When a free-standing (001) film of 2 cation layers cut from monoclinic (P21/c) HfO2 (bare) is calculated with one-shot HSE06 on r2SCAN+rVV10 orbitals and geometries (remark: this method missed its lab check; it may have no barrier to the lower form; only metastable; the k-mesh can miss a band edge), the E_vac − E_VBM(bulk) on the side with the higher vacuum level is 8.17 eV and the bulk-referenced ionization potential on the side with the lower vacuum level is 8.15 eV. When a free-standing (001) slab of monoclinic (P21/c) Hf₀.₅Zr₀.₅O₂ with 4 cation layers (layered Hf/Zr ordering, 2 adsorbed H₂O per face, 27 Å² surface cell) is calculated with HSE06 on r2SCAN+rVV10 geometries (remark: this method missed its lab check; sensitive to the arrangement of H; the k-mesh can miss a band edge), the E_vac − E_VBM(bulk) on the side with the higher vacuum level is 7.13 eV and the bulk-referenced ionization potential on the side with the lower vacuum level is 6.95 eV. When a freestanding (0001)-oriented film of wurtzite AlN (P63mc, 10 cation layers thick) (2×2 surface unit cell (33 Å²) with 3 each of OH⁻ and H⁺ adsorbed on the positive and negative sides, respectively) is calculated with one-shot HSE06 on r2SCAN+rVV10 orbitals and geometries (remark: not checked against measurements; sensitive to the arrangement of H; the k-mesh can miss a band edge), the ionization energy I at the face with positive polarization charge is 6.02 eV, the ionization potential (IP) of the negative polar face is 3.28 eV, the electron affinity of the positive polar surface is 3.56 eV, the EA of the negatively polarized surface is 0.81 eV and the computed energy gap (counting any surface states) is 2.5 eV. We ran r2SCAN+rVV10 on a free-standing (111) slab of monoclinic (P21/c) ZrO₂ with 5 cation layers (adsorbate density 2 H₂O/49 Å² on each face) (remark: not checked against measurements; sensitive to the arrangement of H; the k-mesh can miss a band edge) and found that its ionisation energy (mean of both faces) is 6.84 eV, its EA (average of both surfaces) is 2.55 eV and its computed energy gap (counting any surface states) is 4.3 eV.